According to r2SCAN, antiperovskite Mn3HgN has a modulus of rigidity of 62 GPa and an elastic modulus of 156 GPa.
At the r2SCAN level, BaMgO2 (space group Pnma) shows a modulus of rigidity of 47 GPa and an elastic modulus of 116 GPa.
According to r2SCAN, W2Mo6OsC9 (space group P-62m) has a modulus of rigidity of 276.5 GPa and an elastic modulus of 668 GPa.
According to r2SCAN, Rb2ThIrO6 (space group R3) has a modulus of rigidity of 22 GPa and an elastic modulus of 59 GPa.
At the r2SCAN level, Mn2Cu2ZnAl (space group C2/m) shows a modulus of rigidity of 77 GPa and an elastic modulus of 188 GPa.
According to PBEsol, Hf3V8Mn (space group P-4m2) has a modulus of rigidity of 23 GPa and an elastic modulus of 66 GPa.
According to r2SCAN, Co5Ga8 (space group P4/mmm) has a modulus of rigidity of 70 GPa and an elastic modulus of 178 GPa.
At the r2SCAN level, HfZr3W3 (space group P6mm) shows a modulus of rigidity of 50 GPa and an elastic modulus of 137 GPa.
According to r2SCAN, BaGd2PdO5 (space group P4/mbm) has a modulus of rigidity of 65 GPa and an elastic modulus of 170 GPa.
At the r2SCAN level, MnCu3 (space group Pm-3m) shows a modulus of rigidity of 53 GPa and an elastic modulus of 142 GPa.
According to r2SCAN+U, ZrV2O6 (space group Cm) has a modulus of rigidity of 75 GPa and an elastic modulus of 196 GPa.
At the r2SCAN level, Y2Co3Ru (space group R-3m) (without spin polarization) shows a modulus of rigidity of 44.3 GPa and an elastic modulus of 121 GPa.